Crystal & Space group & System & Method & Remark & Result \\
\hline
orthorhombic HfNiGe2 (100) & Pmn21, No. 31 & 5.8 Å thick layer & DFT (r2SCAN) & - & mean distance to the nearest neighbour 2.459 Å; distance between the film's outermost nuclei 4.472 Å; shortest distance between two atoms 2.269 Å \\
tetragonal Au8Cu (001) & I4/mmm, No. 139 & 5.9 Å thick layer & DFT (r2SCAN) & - & mean distance to the nearest neighbour 2.794 Å; distance between the film's outermost nuclei 3.961 Å; shortest distance between two atoms 2.664 Å \\
BSe & R3m & sheet, 1 layer & HSE06+D3 & - & mean distance to the nearest neighbour 1.894 Å; height between the outermost atoms 3.565 Å; lattice constant a 3.219 Å \\
CrSi2-type NbGe2 (0001) & - & 6.8 Å thick layer & DFT (r2SCAN) & - & mean distance to the nearest neighbour 2.658 Å; distance between the film's outermost nuclei 4.784 Å; shortest distance between two atoms 2.595 Å \\
orthorhombic TaAu5 (010) & Amm2, No. 38 & 5.6 Å thick layer & DFT-PBEsol & doubtful: the cells may differ in a second way, such as a distortion that only some of them made, so their differences needn't come from the stated change & mean distance to the nearest neighbour 2.664 Å; distance between the film's outermost nuclei 5.793 Å; shortest distance between two atoms 2.624 Å \\
trigonal IrAg2CuAl4 (11-20) & P3m1, No. 156 & 8.4 Å thick layer & DFT (r2SCAN) & - & mean distance to the nearest neighbour 2.526 Å; distance between the film's outermost nuclei 7.139 Å; shortest distance between two atoms 2.386 Å \\
Ba3Ga2 & - & film, in (110) orientation,, roughly 12 Å in thickness, outermost Ba sites occupied by Ca & DFT-PBEsol & - & mean distance to the nearest neighbour 3.013 Å; height between the outermost atoms 9.837 Å; distance from a replaced site to the nearest atom of the rest of the film 3.101 Å \\
monoclinic InGeTe3 (010) & P21/m, No. 11 & 4.2 Å thick layer & DFT (r2SCAN) & - & mean distance to the nearest neighbour 2.662 Å; distance between the film's outermost nuclei 3.868 Å; shortest distance between two atoms 2.614 Å \\